| formula | symmetry | system | theory | remark | result |
|---|---|---|---|---|---|
| Pb1 S4 Sn2 Zn1 | Cm, #8 | neutral point defect V_Sn (3-fold site), 32 atoms per supercell | DSH | - | calculated widest gap near the Fermi level 1.356 eV; calculated gap between filled and empty levels 1.356 eV |
| Ag2 Mg1 S4 Si1 | I-42m, #121 | - | PBEsol | - | volume 21.1 Å³/atom |
| C1 N2 Zn1 | R-3m, #166 | - | HSE06 | - | calculated smallest direct gap 4.707 eV |
| Ga1 Rh1 Se3 | P2_1/m, #11 | - | r2SCAN+D3(BJ) | doubtful | mean electron mass 0.55 m_e |